{"formula": "Si7P8", "sg": "C2/m", "xc": "HSE06", "theoretical Eg [eV]": 0.8}
{"formula": "RhTa9O24", "sg": "P1, No. 1", "xc": "r2SCAN+rVV10", "magnetization M [Bohr magnetons per atom]": 0.0}
{"formula": "AgGaAl2Sb2Te2", "sg": "P-4m2, No. 115", "case": "temperature: 900, bands: hse06, carriers: electrons, doping: 19", "xc": "strained cells' stresses (r2SCAN+rVV10)", "input longitudinal modulus for the AMSET calculation [GPa]": 83}
{"formula": "Mg5Al6O14", "sg": "P-1, No. 2", "xc": "r2SCAN", "formation energy from the elements [eV per atom]": -3.2}
{"formula": "KLaTe2", "sg": "R-3m, No. 166", "case": "temperature: 300", "xc": "Boltzmann equation in PET-MAD, on a structure that the potential relaxed and DFT didn't", "average lattice thermal conductivity at room temperature from the Boltzmann transport equation with a machine-learned potential [W/(m·K)]": 2.38, "lattice contribution to the thermal conductivity at room temperature, maximum over all directions (Boltzmann transport, machine-learnt potential) [W/(m·K)]": 2.87, "lowest directional lattice thermal conductivity at room temperature from the Boltzmann transport equation with a machine-learning interatomic potential [W/(m·K)]": 1.41, "ratio of maximum to minimum directional lattice thermal conductivity at room temperature from the Boltzmann transport equation with a machine learning interatomic potential": 2.03, "orientation-averaged phonon thermal conductivity at room temperature excluding phonon-isotope scattering (BTE with MLIP force constants) [W/(m·K)]": 2.42, "average fractional linewidth Γ/ω at room temperature from the phonon BTE with an ML potential [%]": 1.59}
{"formula": "FeRh15O24", "sg": "P1, No. 1", "xc": "r2SCAN+U", "bulk modulus [GPa]": 254}
{"formula": "HfGe4S6", "sg": "R3c, No. 161", "xc": "HSE06", "theoretical Eg [eV]": 1.7}
{"formula": "silicon nitride", "sg": "P2/m, No. 10", "experimental value": "Si3N4 (β, P63/m): bulk modulus = 234 GPa", "xc": "r2SCAN", "bulk modulus [GPa]": 172}
{"formula": "Li3Se4", "sg": "P1, No. 1", "xc": "r2SCAN+rVV10", "formation energy from the elements [eV per atom]": -0.8}
{"formula": "PbBiMnO4", "sg": "P-421c, No. 114", "xc": "r2SCAN+U", "bulk modulus [GPa]": 45}
{"formula": "KTl2Cl3", "sg": "Cmmm, No. 65", "xc": "r2SCAN", "magnetization M [Bohr magnetons per atom]": 0.0}
{"formula": "CrFe3Si4", "sg": "Im-3m, No. 229", "xc": "r2SCAN", "ρ [g/cm3]": 6.57, "E_hull (compound itself excluded from the hull) [meV per atom]": 99, "atomisation energy per atom [eV per atom]": 4.69, "D(EF) [per eV per atom]": 0.44}